Computed values

- alpha-GaN, defect pair of a Zn-on-Ga substitution and a Zn-on-Ga substitution, energetically preferred configuration in each charge state: DFT-HSE06 (remark: it may have changed its form; not checked against measurements) formation energy at +2% (001) biaxial strain relative to the unstrained crystal, q = 0 -119 meV